* amorphous Al2O3 with 7.2 OH per nm², reaction O-H* + WF6 → O-WF5* + HF at a full inhibitor layer of aniline (bound by aniline + OH* → C6H6N* + H2O; 4.5 per nm²), less one molecule per cell,, 1.11 nm² cell, gas at 10 Pa: transition-state theory on rev-vdW-DF2//r2SCAN+rVV10 (remark: not checked against measurements; from a constrained structure, not a true saddle; one patch of a glass that a learned potential made; other bonds change too; the slab has a lower form; the true top may be higher; with estimated vibrations) log10 of the net rate per site in s⁻¹, ignoring competing reactions (250 °C) -12.2, log10 of the net rate per site in s⁻¹, ignoring competing reactions (400 °C) -9.7, log10 of the net rate per site in s⁻¹, ignoring competing reactions (550 °C) -8.0
* nitrided SiO2 on the polar faces of 4H-SiC, O atom (bonded to 2 Si at 1.66 Å with an angle of 118°; 2.6 Å from the defect's centre; 0.9 Å into the amorphous SiO2 from the interface at the Si face (0001) of 4H-SiC) at an O vacancy (charge 0; 0.9 Å into the amorphous SiO2 from the interface at the Si face (0001) of 4H-SiC) in a stack: r2SCAN ΔSCF on HSE06 geometries (remark: atoms' shifts narrowly missed their lab check; one small model of the interface) core-level O 1s binding-energy shift (relative to the same atom without the defect) -0.27 eV
* gaseous SiH3Et, name: ethylsilane: ωB97M-V//ωB97X-D3(BJ) (remark: not checked against measurements) vertical ionization energy 10.85 eV, adiabatic ionization energy 9.73 eV
* amorphous fluorinated silicon oxide (SiOF) with 7 at.% fluorine (simulation cell Si36F8O68), reaction Si-O + H2O → Si-OH + H-O of one molecule with one Si-O bond, at a typical Si–O–Si linkage of 150°, breaking bond 1.62 Å, target Si bonded to 4 O, leaving O to 2 Si: transition-state theory on r2SCAN+rVV10 (remark: not checked against measurements; the glass is a bond-switching model; may be several orders of magnitude too high; no tunnelling or back reaction) log10 of the rate constant in s⁻¹ (once the molecule is beside the bond, 25 °C) -17.3, log10 of the rate per bond in s⁻¹ (in equilibrium with the gas at 1 bar, 25 °C) -17.4
* gaseous SiHF2Cl, name: chlorodifluorosilane: B2GP-PLYP-D3(BJ)//ωB97X-D3(BJ) (remark: the ion is at best metastable) adiabatic electron affinity -0.21 eV
* gas-phase dissociation PH2(OMe)⁺ → PH(OMe) + H⁺: ωB97M-V//ωB97X-D3(BJ) (remark: not checked against measurements) dissociation energy at 0 K 7.86 eV
* Ir (space group Fm-3m, no. 225), Ir vacancy: r2SCAN + defect scattering theory residual resistivity in the dilute limit 4.42 μΩ cm per at.%
* the reaction CH3CH2C* → CH3CHC* + H* on Si-terminated TaSi2(10-12): RPBE//rev-vdW-DF2 (remark: not checked against measurements) reaction energy (each species adsorbed separately) 0.27 eV